HSE06-D3(BJ)//r²SCAN+rVV10 predicts that the reaction O-SiH3* + N2O → O-SiH2(OH)* + N2 (oxidant's insertion; following O-H* + SiH3(NiPr2) → O-SiH3* + HNiPr2; the grafted Si is bonded to one O of the surface) on α-cristobalite SiO2(101) surface with a single-silanol density of 4.9 nm⁻² (1.63 nm² simulation cell) (remark: not checked against measurements) has an activation barrier (from the adsorbed state) of 2.20 eV, a transition-state energy (relative to the separated reactants) of 1.92 eV, a reverse barrier (from the adsorbed products) of 6.24 eV and an overall barrier (largest rise from any state to a later one, desorption included) of 2.20 eV.